DD-PBE0 on HSE06 geometries predicts that a Co-on-Si substitution (CoSi) in 3C-carborundum (F-43m) (3C polytype, charge 0, spin 1/2, about Cs symmetry, nucleus: C with 3 Si at 1.87 to 1.90 Å and 1 Co at 1.93 Å, 1.93 Å from the atom with the most spin, mean of 2 alike) has an isotropic ¹³C hyperfine coupling constant of -23.8 MHz, a b(¹³C) (where A∥ = a + 2b) of -8.06 MHz and a N↑ − N↓ in the atom's Voronoi cell of -0.074 electrons. HSE gives a substitutional Au atom (AuC) in diamond (carbon) (charge +2, spin 1/2, about C3v symmetry, nucleus: C with 3 C at 1.50 Å and 1 Au at 1.89 Å, with the most spin) an isotropic ¹³C hyperfine coupling constant of 67.3 MHz, a b(¹³C) (where A∥ = a + 2b) of 52.0 MHz, a N↑ − N↓ in the atom's Voronoi cell of 0.412 electrons, an integrated s spin density inside the atomic PAW sphere of 0.018 electrons and an integrated p spin density inside the atomic PAW sphere of 0.279 electrons.